Calculated properties

## amorphous InGaZnO₄, O atom (bonded to 3 Ga; 2.87 Å from the defect) at interstitial H (charge +1; as a hydroxyl; nearest metals Zn at 2.2 Å, Zn at 2.4 Å, In at 2.5 Å, Ga at 2.7 Å and Ga at 2.8 Å)
LAK on r2SCAN geometries results
remark: such values missed their lab check; a learned potential made the glass
nuclear quadrupole coupling constant C_Q of ¹⁷O: 2.92 MHz